Simulation summary

Compound  Symmetry  Case  Functional  Remark  Result
a 6-atom Sb cluster on 4H-SiC(0001), with one H on each top Si atom  -  lowest form found, unreacted with the surface  rev-vdW-DF2  the same calculation in r2SCAN+rVV10 missed its lab check  E_bind per atom, free-atom reference (positive = stable) 2.48 eV; E_frag (4 + 2 atoms, fragments adsorbed) 1.23 eV; E_frag (3 + 3 atoms, fragments adsorbed) 2.75 eV
cyclo[CH(SiH₃)CHCHCHCH]* → cyclo[CH(SiH₂)CHCHCHCH]* + H* step on ZrSi₂(021) (Si termination, axes c < a < b)  -  -  r2SCAN+rVV10//rev-vdW-DF2  not checked against measurements  surface reaction energy ΔE, each adsorbate in its own cell -0.87 eV
gallium nitride  -  indium–vacancy defect pair (In_Ga–V_N), charge +2, spin 1/2, about Cs symmetry, nucleus: Ga with 4 N at 1.92 to 2.01 Å, 5.19 Å from the atom with the most spin  hybrid DFT (HSE06)  -  e²qQ/h for ⁶⁹Ga 19.8 MHz; EFG asymmetry (V_xx − V_yy)/V_zz 0.47; N↑ − N↓ in the atom's Voronoi cell 0.003 electrons; site-projected net spin of s character (PAW sphere) 0.001 electrons; site-projected net spin of p character (PAW sphere) 0.002 electrons; d-projected spin magnetization within the atom's PAW sphere 0.001 electrons
α-gallium oxide  -  sulfur substituting for oxygen, neutral, 1e20 defects/cm³  r2SCAN + T-matrix and Boltzmann transport  this method missed its lab check  κ_L (⊥ c, 300 K) 14.3 W/(m K); κ_L ∥ c at 300 K 15.3 W/(m K)
indium gallium oxide (amorphous, 1 In per 5 Ga)  -  O atom (bonded to 1 In and 3 Ga at 1.91 to 2.55 Å), defect-free, quenched sample 5  DFT (r2SCAN)  such values missed their lab check; a learned potential made the glass  C_Q (e²qQ/h) of ¹⁷O 2.49 MHz; electric-field-gradient (EFG) asymmetry η 0.35
single Ni adatom on monolayer h-BN under 1.5% of biaxial tension  -  -  DFT-PBEsol  the same calculation in r2SCAN+rVV10 missed its lab check on metal adatoms  adsorption energy referenced to the isolated gas-phase atom (negative if bound) -1.644 eV
IGZO  -  O recoil, layered, Ga/Zn-ordered structure, axes b < a < c, bonded to 1 Ga and 3 In, 182-atom cell at 0 K, kicked along [-1 0.76 0.51], 20° from pointing at a bonded neighbour, on a line that passes 0.8 Å from the In atom 2.1 Å ahead, one trajectory after a recoil of 29.7 eV  r2SCAN molecular dynamics  may be off, as a trajectory didn't conserve energy well  E_kin of the PKA at 27.4 fs 9.51 eV; E_kin of the PKA at 42.07 fs 6.11 eV; E_kin of the PKA at 61.7 fs 0.56 eV; E_kin of the PKA at 93.06 fs 0.19 eV; E_kin of the PKA at 141.47 fs 0.22 eV; E_kin of the PKA at 207.82 fs 0.21 eV
unmodified aluminum (111)  -  ordered monolayer of the thiol C7H8S (R-SH → RS* + ½ H2, R = benzyl), 4.84 molecules per nm², 2 per cell  r2SCAN+rVV10 on rev-vdW-DF2 geometries  not checked against measurements; a thicker slab binds a little more weakly  reaction energy per molecule relative to the uncoated surface and gas-phase molecules (negative = favorable) -1.52 eV
silicon  P6₃/mmc  hexagonal-diamond structure, in shear on (0001) along [1-100], other stresses relaxed  DFT (r2SCAN)  on a k-mesh that may miss the band edges  calculated band gap at 0% shear strain 0.62 eV; calculated band gap at 1.4% shear strain 0.61 eV; calculated band gap at 3.5% shear strain 0.55 eV; calculated band gap at 7% shear strain 0.40 eV; calculated band gap at 10.5% shear strain 0.15 eV; calculated band gap at 14% shear strain 0.00 eV
non-crystalline In–Ga–Zn oxide with [In]:[Ga]:[Zn] = 1:2:1  -  O atom (bonded to 1 In, 1 Ga and 1 Zn; 3.94 Å from the defect) at interstitial H (charge +1; as a hydroxyl; nearest metals Ga at 2.4 Å, Ga at 2.5 Å, Zn at 2.9 Å, In at 3.1 Å and Ga at 3.2 Å)  HSE06 on r2SCAN geometries  such values missed their lab check; a learned potential made the glass; the sign means little, as η is near 1  C_Q (e²qQ/h) of ¹⁷O 5.58 MHz
indium zinc oxide (amorphous, 1 In per 3 Zn)  -  O atom (neighbours Zn at 1.99 Å (which has 3 O), Zn at 2.06 Å (4 O), In at 2.12 Å (5 O), In at 2.19 Å (6 O); 2.0 Å from the defect) at an O vacancy (charge 0; the missing O was bonded to 3 In and 1 Zn; nearest metals In at 1.8 Å, In at 2.0 Å, Zn at 2.5 Å, In at 2.7 Å and In at 3.5 Å)  LAK ΔSCF on r2SCAN geometries  not checked against measurements; a learned potential made the glass; it may ionize in a larger cell  ΔE_B(O 1s) with respect to the pristine-film O average 0.13 eV
additional Mn atom in porous low-k organosilicate (SiCOH) containing two CH3 groups for every three Si  -  charge +1, mean over cells  r2SCAN+rVV10 on r2SCAN geometries  not checked against measurements; the glass is a bond-switching model; a lower path may be missing  barrier to diffuse 10 Å from its lowest-energy site 0.79 eV